{"compound": "AlIn₃As₄", "space_group": "Pmm2, #25", "system": "neutral V_As (next to 1 Al and 3 In), 32-atom cell, from the pure elements", "method": "PET-OMat-S (machine-learned potential)", "energy of formation [eV]": 2.44}
{"compound": "CdAs₂", "space_group": "I4₁22, #98", "system": "neutral Cdᵢ, 24-atom cell, As-rich", "method": "GGA-PBEsol", "energy of formation [eV]": 1.05}
{"compound": "face-centered cubic Ti", "system": "neutral Nᵢ, 27-atom cell, from the pure elements", "method": "GGA-PBEsol", "energy of formation [eV]": -4.27}
{"compound": "WTaSSe₃", "space_group": "P3m1, #156", "system": "neutral S_W, 24-atom cell, from the pure elements", "method": "PET-OMat-S (machine-learned potential)", "remark": "doubtful: it includes the strain energy of another functional's geometry", "energy of formation [eV]": 5.34}
{"compound": "α-Cs₃Sb₂Cl₉", "space_group": "P321, #150", "system": "neutral V_Cs (site 2 of 2), 28-atom cell, from the pure elements", "method": "GGA-PBE", "energy of formation [eV]": 4.16}
{"compound": "Zr₃HfO₈", "space_group": "Immm, #71", "system": "neutral V_O (site 3 of 3), 24-atom cell, from the pure elements", "method": "SevenNet-l3i5 (machine-learned potential)", "energy of formation [eV]": 6.68}
{"compound": "Al₂GaIn₂P₅", "space_group": "Cm, #8", "system": "neutral V_P (next to 2 Al and 2 Ga), 30-atom cell, from the pure elements", "method": "PET-OMat-S+D3(BJ) (machine-learned potential)", "energy of formation [eV]": 3.66}
{"compound": "In₂PAs", "space_group": "Pm, #6", "system": "neutral In_P (site 3 of 3), 24-atom cell, from the pure elements", "method": "GGA-PBE", "remark": "doubtful: it includes the strain energy of another functional's geometry", "energy of formation [eV]": 2.46}
{"compound": "ZnMgO₂", "space_group": "P4/mmm, #123", "system": "neutral Mg_Zn, under -0.75% of biaxial strain in the (001) plane, 32-atom cell, from the pure elements", "method": "optB88-vdW", "energy of formation [eV]": -3.15}
{"compound": "TiO₂-II", "system": "neutral Hᵢ, 24-atom cell, O-rich", "method": "GGA-PBE", "energy of formation [eV]": 0.59}
{"compound": "A7 Sb", "system": "neutral V_Sb, 32-atom cell, from the pure elements", "observed": "Sb (rhombohedral, R-3m): vacancy formation energy 1.4 eV", "method": "GGA-PBE", "energy of formation [eV]": 1.42}
{"compound": "In₅NP₂As₂", "space_group": "Cm, #8", "system": "neutral V_In (site 5 of 5), 30-atom cell, from the pure elements", "method": "GGA-PBEsol", "energy of formation [eV]": 3.44}
{"compound": "NiPtIr₂Si₄", "space_group": "Pm, #6", "system": "neutral V_Si (site 3 of 4), 32-atom cell, from the pure elements", "method": "r2SCAN meta-GGA", "remark": "doubtful: it includes the strain energy of another functional's geometry", "energy of formation [eV]": 3.00}
{"compound": "Sn₃Ge₅", "space_group": "P3m1, #156", "system": "neutral V_Sn (site 1 of 3), 32-atom cell, Sn-rich", "method": "PET-OMat-S+D3(BJ) (machine-learned potential)", "energy of formation [eV]": 1.92}
{"compound": "WSe₂", "space_group": "P6₃/mmc, #194", "system": "neutral V_Se, under -3% of biaxial strain in the (0001) plane, 24-atom cell, Se-rich", "method": "PET-OMat-S+D3(BJ) (machine-learned potential)", "energy of formation [eV]": 3.01}
{"compound": "W2MoGe2Si4", "space_group": "Fmm2", "system": "neutral Si vacancy (next to 2 Ge, 3 Mo, 3 Si and 2 W), 27-atom cell, from the pure elements", "method": "GGA-PBEsol", "energy of formation [eV]": 2.70}